O on P's site next to a vacancy of P in zinc-blende InP [F-43m] was studied in HSE06 (remark: the host may rearrange around O_P–v_P(+2); the host may rearrange around O_P–v_P(0)), where its (2+/0) charge transition level above the VBM equals 0.73 eV and its (2+/0) charge transition level below the CBM equals 0.62 eV.

Within r²SCAN, Al on Si's site next to interstitial H in α-quartz SiO2 [P3221] is found to have a (1+/0) charge transition level above the VBM of -0.14 eV.

Within HSE06, the (001) surface of Cr2SiO4 [Fddd] (ending in 2 O over Cr2Si, from the bulk band edges) is found to have an electron affinity (EA) of 2.42 eV.

The V_In defect in InGaS3 [No. 36] was studied in r²SCAN+rVV10 with HSE06 band edges (remark: further charges may be stable), where its N_unpaired (q = +3) equals 0.00, its N_unpaired (q = +2) equals 1, its N_unpaired (q = +1) equals 0.00, its N_unpaired (q = -1) equals 0.00, its N_unpaired (q = -2) equals 1 and its N_unpaired (q = -3) equals 0.00.

Within r²SCAN with HSE06 band edges, Mn on Y's site in SrY2O4 [Cmcm] (remark: further charges may be stable) is found to have an emission linewidth at room temperature for electron capture by the +1 charge state of 0.77 eV.

ZnS2O6Cl2 [P-3] was studied in r²SCAN+rVV10, where its E above hull equals 0.0 meV per atom, its crystal binding energy relative to isolated atoms equals 3.80 eV/atom and its density equals 2.49 g/cm³.

The (001) facet of ZnScInS4 [No. 74] (top layer a half-occupied layer of Zn, then In2S4, from the bulk band edges) was studied in r²SCAN, where its electron affinity (EA) equals 4.91 eV.

Within HSE06, Al_i migration in 3C-SiC [No. 216] (charge state +3) is found to have a 3D migration energy barrier E_m of 3.09 eV.

A chemically disordered alloy of Cu0.746Ag0.254 [No. 225] was studied in r²SCAN, where its average volume per atom equals 13.0 A^3/atom.

Within r²SCAN+rVV10, the (103) facet of BaMn2Bi2 [No. 139] (top layer Mn, then Bi) is found to have an average surface stress (f_xx + f_yy)/2 (positive in tension) of 0.5 N/m.

Within HSE06, YI3 [R-3] is found to have a calculated band gap energy E_g of the free-standing monolayer of 3.92 eV.

Within r²SCAN, the (111) facet of FeCoB [No. 69] (top layer Fe, then B) is found to have a specific surface energy of 2.70 J/m^2.

Within HSE06, ZrGeF6 [Cmme] is found to have a calculated band gap energy E_g of the free-standing monolayer of 6.05 eV.

The (0001) surface of YIr6Ge3Si [P-6m2] (ending in YIr3Si over Ir3Ge3 and, on the other side, ending in Ir3Ge3 over YIr3Si) was studied in r²SCAN, where its average surface energy equals 2.24 J/m^2 and its isotropic part of the mean tensile surface stress equals 3.2 N/m.

The Si_Ga defect in BaGaAlTe4 [No. 125] was studied in r²SCAN+rVV10 with HSE06 band edges, where its N_unpaired (q = +1) equals 0.00 and its N_unpaired (q = 0) equals 1.

The K_Ba defect in 1:2 ordered perovskite Ba3MgTa2O9 (2d site at (1/3, 2/3, 0.34)) was studied in r²SCAN with HSE06 band edges (remark: further charges may be stable), where its emission linewidth at room temperature for electron capture by the 0 charge state equals 0.68 eV.

The V_Pb defect in orthorhombic PbO (growth conditions most conducive to defect formation) was studied in r²SCAN+rVV10 with HSE06 band edges, where its defect formation energy E^f for a mid-gap Fermi level equals 1.60 eV.

The (110) facet of NaIO2F2 [No. 63] (top layer F, then I, 2 O and F, from the bulk band edges) was studied in HSE06, where its electron affinity (EA) equals 2.80 eV.

Within HSE06, the Li_Sr defect in Sr7GeN6 [No. 60] (Wyckoff position 8d at (0.04, 0.24, 0.52)) is found to have an acceptor ionization energy (0/1-) of 0.52 eV and a (0/1-) charge transition level below the CBM of 1.64 eV.

Within DD-RSH-CAM, the H_i defect in In3AlN4 [No. 8] is found to have a (1+/0) charge transition level above the VBM of 1.52 eV and a donor ionization energy (1+/0) of 0.01 eV.

Within r²SCAN, the (10-11) facet of SrZrP2 [No. 166] (top layer a half-occupied layer of Sr, then P) is found to have an average surface stress (f_xx + f_yy)/2 (positive in tension) of 0.5 N/m.

Within HSE06, B on Si's site next to N on O's site in Si2N2O [Cmc21] is found to have a (2+/1+) charge transition level above the VBM of 0.43 eV, a (2+/1+) charge transition level below the CBM of 6.18 eV, a (1+/0) charge transition level above the VBM of 0.87 eV, a donor ionization energy (1+/0) of 5.73 eV, an acceptor ionization energy (0/1-) of 1.86 eV and a (0/1-) charge transition level below the CBM of 4.75 eV.

Within r²SCAN, the (10-11) facet of Ce3AlTiS7 [No. 173] (top layer a half-occupied layer of S, then Ce and Ti, from the bulk band edges) is found to have an electron affinity (EA) of 3.61 eV.

The (0001) facet of Zr2Ta3Ir [No. 194] (top layer Ir, then Zr and, on the other side, top layer Zr, then 3 Ta) was studied in r²SCAN, where its average surface energy equals 2.88 J/m^2 and its isotropic part of the mean tensile surface stress equals 2.3 N/m.